Calculated properties

La2Ni2In (P4/mbm), (100) surface, 3.8 Å film by DFT (r2SCAN) -> work function 2.34 eV
Sr2SnS4 (Ama2), neutral vacancy on the Sn sublattice, 28-atom host supercell, chemical potentials taken from the elemental phases by PET-OMat-S (machine-learned potential) -> defect formation energy 3.31 eV
CdHgSSe (P3m1) by PBE+rVV10L -> computed gap between filled and empty levels 0.000 eV
Y2GeSiO7 (Cm) by DFT (r2SCAN) (remark: doubtful) -> hole mass (harmonic mean over directions) 2.814 m_e
Mg3B2O6 (Pnnm), neutral vacancy on the Mg sublattice (site 1 of 2), 44-atom host supercell, chemical potentials taken from the elemental phases by DFT-PBEsol -> defect formation energy 9.51 eV
TiSiO4 (F-43m), neutral vacancy on the Ti sublattice, supercell of 24 atoms by DFT-PBEsol -> mean outward shift of the defect site's first shell of neighbours 0.138 Å, largest shift of a host atom 0.803 Å
V2W5N7 (Amm2) by r2SCAN+SOC -> density of states within about 0.4 eV of the Fermi level 0.491 states/eV per atom
SnGeBi4Se4Te4, neutral vacancy on the Se sublattice (site 1 of 4) in a sheet, supercell of 28 atoms by DFT (r2SCAN) (remark: doubtful) -> electron affinity 4.63 eV